Calculated properties

HgPb3Te4 (mercury lead telluride) [#221] | LDA (remark: doubtful: the cell and its end members may not have kept one structure) | ΔH_mix relative to PbTe (Fm-3m) and HgTe (Fm-3m) 50.23 meV atom⁻¹